{"compound": "amorphous Al2O3 with 7.2 OH/nm²", "system": "reaction O-H* + Mo(cht)(CO)3 → O-Mo(CO)3(cht·H)* (Mo(cht)(CO)3 = tricarbonyl(cycloheptatriene)molybdenum), supercell area 1.11 nm², p_gas = 10 Pa", "method": "transition-state theory on ωB97M-V//r2SCAN+rVV10", "remark": "r2SCAN+rVV10 missed its lab check on sticking probabilities; a lower path may exist; one patch of a glass that a learned potential made; the slab has a lower form; with estimated vibrations", "common logarithm of the forward reaction rate coefficient (per second, from the adsorbed state) at 250 °C": -1.7}
{"compound": "bare Cu(111)", "system": "reaction Ru(tmm)(CO)3 → Ru(CO)3* + tmm* (Ru(tmm)(CO)3 = tricarbonyl(trimethylenemethane)ruthenium) at a full inhibitor layer of 1-octanethiol (bound by OctSH → C8H17S* + ½ H2; 6.1 per nm²), less one molecule per cell,, 1.48 nm² cell, gas at 10 Pa", "method": "transition-state theory on rev-vdW-DF2//r2SCAN+rVV10", "remark": "not checked against measurements; from a constrained structure, not a true saddle; the inhibitors move aside, over an unknown barrier; with estimated vibrations", "common logarithm of the forward reaction rate coefficient (per second, from the adsorbed state) at 250 °C": -22.0}
{"compound": "(0001) surface of β-Si3N4 with 6.0 OH and 6.0 NH groups per square nanometre", "system": "reaction O-[C3H9Si]* + HfCl4 → O-HfCl3* + [C3H9Si]Cl at a full inhibitor layer of (dimethylamino)trimethylsilane (bound by SiMe3(NMe2) + H* → SiC3H9* + C2H7N; 2.0 per nm²), less one molecule per cell,, supercell area 1.50 nm², p_gas = 10 Pa", "method": "transition-state theory on optB88-vdW//r2SCAN+rVV10", "remark": "not checked against measurements; the slab has a lower form; with estimated vibrations", "common logarithm of the forward reaction rate coefficient (per second, from the adsorbed state) at 250 °C": -20.5}
{"compound": "amorphous SiO2 with 4.1 OH/nm²", "system": "reaction O-H* + Ru(cymene)(chd) → O-Ru(chd)(cymene·H)* (Ru(cymene)(chd) = (1,3-cyclohexadiene)(p-cymene)ruthenium) at a full inhibitor layer of (dimethylamino)trimethylsilane (bound by SiMe3(NMe2) + H* → SiC3H9* + C2H7N; 2.8 per nm²), supercell area 1.45 nm², p_gas = 10 Pa", "method": "transition-state theory on HSE06-D3(BJ)//r2SCAN+rVV10", "remark": "not checked against measurements; from a constrained structure, not a true saddle; includes a rearrangement of the surface; one patch of a glass that a learned potential made; the slab has a lower form; with estimated vibrations", "common logarithm of the forward reaction rate coefficient (per second, from the adsorbed state) at 250 °C": -34.1}
{"compound": "bare TiN(100) surface", "system": "reaction [C4H12NSi]* + Mo(NMe2)4 → NMe2* + [C4H12NSi]Mo(NMe2)3* (Mo(NMe2)4 = tetrakis(dimethylamido)molybdenum) at a full inhibitor layer of bis(dimethylamino)dimethylsilane (bound by SiMe2(NMe2)2 → SiC4H12N* + C2H6N*; 1.1 per nm²), less one molecule per cell,, supercell area 1.78 nm², p_gas = 10 Pa", "method": "transition-state theory on optB88-vdW//r2SCAN+rVV10", "remark": "not checked against measurements; from a constrained structure, not a true saddle; with estimated vibrations", "common logarithm of the forward reaction rate coefficient (per second, from the adsorbed state) at 250 °C": -44.3}
{"compound": "amorphous HfO2 with 6.7 OH per nm²", "system": "reaction [C2F3O2]* + HfCl4 → Cl* + [C2F3O2]HfCl3* at a full inhibitor layer of CF3COOH (bound by CF3COOH + OH* → C2O2F3* + H2O; 4.2 per nm²), less one molecule per cell,, 1.19 nm² cell, gas at 10 Pa", "method": "transition-state theory on rev-vdW-DF2//r2SCAN+rVV10", "remark": "not checked against measurements; an unconfirmed saddle; one patch of a glass that a learned potential made; with estimated vibrations", "common logarithm of the forward reaction rate coefficient (per second, from the adsorbed state) at 250 °C": 5.7}
{"compound": "Ru(0001) (clean surface)", "system": "reaction Hf(NMe2)4 → Hf(NMe2)3* + NMe2* (Hf(NMe2)4 = tetrakis(dimethylamido)hafnium) at a full inhibitor layer of ethanethiol (bound by EtSH → C2H5S* + ½ H2; 6.3 per nm²), supercell area 1.57 nm², p_gas = 10 Pa", "method": "transition-state theory on optB88-vdW//r2SCAN+rVV10", "remark": "not checked against measurements; a structure isn't fully relaxed; from a constrained structure, not a true saddle; with estimated vibrations", "common logarithm of the forward reaction rate coefficient (per second, from the adsorbed state) at 250 °C": -36.0}
{"compound": "W(110) (clean surface)", "system": "reaction [S]* + HfCl4 → Cl* + [S]HfCl3* at a full inhibitor layer of benzenethiol (bound by PhSH → C6H5* + S* + ½ H2; 2.0 per nm²), supercell area 1.48 nm², p_gas = 10 Pa", "method": "transition-state theory on optB88-vdW//r2SCAN+rVV10", "remark": "not checked against measurements; with estimated vibrations", "common logarithm of the forward reaction rate coefficient (per second, from the adsorbed state) at 250 °C": 10.3}
{"compound": "amorphous Ta2O5 with 4.7 OH/nm²", "system": "reaction O-[C5H13O2Si]* + Ru(EtCp)2 → O-Ru(EtCp)* + [C5H13O2Si]EtCp (Ru(EtCp)2 = bis(ethylcyclopentadienyl)ruthenium) at a full inhibitor layer of trimethoxy(propyl)silane (bound by Si(nPr)(OMe)3 + H* → SiC5H13O2* + CH4O; 1.6 per nm²), less one molecule per cell,, supercell area 1.27 nm², p_gas = 10 Pa", "method": "transition-state theory on HSE06-D3(BJ)//r2SCAN+rVV10", "remark": "not checked against measurements; from a constrained structure, not a true saddle; one patch of a glass that a learned potential made; the slab has a lower form; with estimated vibrations", "common logarithm of the forward reaction rate coefficient (per second, from the adsorbed state) at 250 °C": -45.2}
{"compound": "bare Mo(110)", "system": "reaction [C4H7O]* + Hf(NMe2)4 → NMe2* + [C4H7O]Hf(NMe2)3* (Hf(NMe2)4 = tetrakis(dimethylamido)hafnium) at a full inhibitor layer of butanal (bound by butanal → C4H7O* + ½ H2; 5.9 per nm²), 1.54 nm² cell, gas at 10 Pa", "method": "transition-state theory on rev-vdW-DF2//r2SCAN+rVV10", "remark": "not checked against measurements; from a constrained structure, not a true saddle; with estimated vibrations", "common logarithm of the forward reaction rate coefficient (per second, from the adsorbed state) at 250 °C": -47.6}
{"compound": "Cu2O(100) model of the Cu native oxide, with 5.6 bridging OH sites per nm²", "system": "reaction butanal → C4H7O* + H* (as an enolate), supercell area 1.43 nm², p_gas = 10 Pa", "method": "transition-state theory on HSE06-D3(BJ)//r2SCAN+rVV10", "remark": "r2SCAN+rVV10 missed its lab check on sticking probabilities; a lower path may exist; with estimated vibrations", "common logarithm of the forward reaction rate coefficient (per second, from the adsorbed state) at 250 °C": -4.6}
{"compound": "amorphous TiO2 with 4.1 OH/nm²", "system": "reaction Hf(NO3)4 → Hf(NO3)3* + NO3*, supercell area 1.46 nm², p_gas = 10 Pa", "method": "transition-state theory on optB88-vdW//r2SCAN+rVV10", "remark": "r2SCAN+rVV10 missed its lab check on sticking probabilities; a lower path may exist; one patch of a glass that a learned potential made", "common logarithm of the forward reaction rate coefficient (per second, from the adsorbed state) at 250 °C": 6.3}
{"compound": "H–Si(110) (every top-layer Si singly H-terminated)", "system": "reaction Si-H* + MoO2Cl2 → Si-Cl* + MoHO2Cl, supercell area 1.25 nm², p_gas = 10 Pa", "method": "transition-state theory on optB88-vdW//r2SCAN+rVV10", "remark": "r2SCAN+rVV10 missed its lab check on sticking probabilities; with estimated vibrations", "common logarithm of the forward reaction rate coefficient (per second, from the adsorbed state) at 250 °C": -0.8}
{"compound": "hydroxylated m-ZrO2(-111) with 4.5 bridging OH/nm²", "system": "reaction O-H* + Ru(dmbd)(CO)3 → O-Ru(CO)3(dmbd·H)* (Ru(dmbd)(CO)3 = tricarbonyl(2,3-dimethylbutadiene)ruthenium), supercell area 1.33 nm², p_gas = 10 Pa", "method": "transition-state theory on optB88-vdW//r2SCAN+rVV10", "remark": "r2SCAN+rVV10 missed its lab check on sticking probabilities; a higher saddle may lie on the way; a lower path may exist; with estimated vibrations", "common logarithm of the forward reaction rate coefficient (per second, from the adsorbed state) at 250 °C": -3.3}